crystal  space group  case  functional  result
HfPtGe(10-10)  P-62m  17.4 Å thick  DFT (r2SCAN)  work function 3.5 eV
In2Ga2AlAs5  I-4m2  (100) surface, 4.1 Å film  DFT (PBEsol)  surface energy 0.5 J/m²